DFT results

At the MS-PBEl level, the (100) surface of Co4Ni (C2/m) (10.6 Å film) (remark: doubtful: it includes the strain energy of another functional's geometry) shows a surface energy of 2.56 J/m².
According to PET-MAD-S 1.6 (machine-learned potential), Y2PtTe (R-3m) (remark: without LO-TO splitting) has a highest zone-center phonon of 187 cm⁻¹.
At the HSE06 level, the hexagonal Al₃RhCa₂ (10-10) surface (P6₃/mmc) (14.4 Å film) shows a density of states within about 0.2 eV of the Fermi level of 0.407 states/eV per atom.
At the PBEsol level, rhombohedral AlCu₂Co₂ (R-3m) shows a density of states within about 0.2 eV of the Fermi level of 0.840 states/eV per atom, a shear modulus (Hill average) of 84.85 GPa, a Young's modulus (Hill average) of 221.2 GPa, an elastic constant C11 of 328.1 GPa, an elastic constant C12 of 117.0 GPa and an elastic constant C13 of 106.4 GPa.
According to SCAN+rVV10, a neutral H interstitial in trigonal MoCs₂F₆ (P-3m1) (27-atom cell, from the pure elements) (remark: doubtful: it includes the strain energy of another functional's geometry) has a formation energy of 0.84 eV.
At the HSE06 level, triclinic BaAs₂Te₂Se₆ (P-1) shows a calculated smallest direct gap of 1.492 eV.
According to PBEsol, Mn incorporated on the Cu sublattice in cubic Cu₃N (1 in 24) (remark: doubtful: the moment doesn't fit the electron count, so bands are partly filled on this k-mesh) has a net spin moment of the cell of 4.519 μB and a largest spin moment on one atom of 3.254 μB.
At the HSEsol level, triclinic PdSeICl (P-1) shows a calculated band gap of 1.35 eV.
At the vdW-DF level, trigonal BiGa₁₆Se₁₅ (P3m1) (remark: doubtful) shows a calculated widest gap near the Fermi level of 0.653 eV.
At the r2SCAN level, Ga incorporated on the Si sublattice (9-fold site) in hexagonal Ni₆LaSi₄ (P-6m2) (1 in 12) shows a density of states within about 0.4 eV of the Fermi level of 0.541 states/eV per atom.
According to r²SCAN+SOC, the tetragonal Pt₃YAs (100) surface (I4mm) (10.0 Å film) has a calculated band gap of 0.00 eV.
At the HSE06 level, La3Pt4Ge2 (C2/m) (remark: doubtful: it includes the strain energy of another functional's geometry) shows a formation energy of -1.18 eV per atom.